When orthorhombic Na9Sb2P (Immm) is calculated with DFT (r2SCAN), the average electron effective mass is 0.12 m_e.
When a nanosheet of monoclinic ordered WS0.25Se1.75 (Cm) (2 layers thick) is calculated with r2SCAN+D3(BJ), the average electron effective mass is 0.38 m_e.
When orthorhombic SnSi2O6 (C222) is calculated with WC, the average electron effective mass is 1.21 m_e.
We ran DFT (r2SCAN) on a sheet of W2Mo2Se3STe4 and found that its average electron effective mass is 0.50 m_e.
We ran DFT (LDA) on orthorhombic CsKSe3 (Cmc21) and found that its average electron effective mass is 0.57 m_e.
We ran DFT (r2SCAN) on orthorhombic ordered Sc0.5In0.5N (Pmmn) (remark: doubtful) and found that its average electron effective mass is 0.75 m_e.
We ran DFT (r2SCAN) on trigonal CsInI2 (P-3m1) and found that its average electron effective mass is 0.42 m_e.
When CaSbAsO6 (P312) is calculated with DFT (r2SCAN), the average electron effective mass is 0.43 m_e.
We ran PBE+D3(BJ) on rhombohedral ordered Hg0.4Zn0.6S0.8Se0.2 (R3m) and found that its average electron effective mass is 0.08 m_e.
We ran DFT (LDA) on a nanosheet of monoclinic MnP2SnS6 (C2) (layer number N = 1) and found that its average electron effective mass is 3.07 m_e.
When tetragonal ordered In0.6Ga0.4P (I-4m2) is calculated with r2SCAN+rVV10, the average electron effective mass is 0.11 m_e.
When a nanosheet of monoclinic SnPtS2Se2 (P2/m) (2 layers thick) is calculated with r2SCAN+rVV10, the average electron effective mass is 0.54 m_e.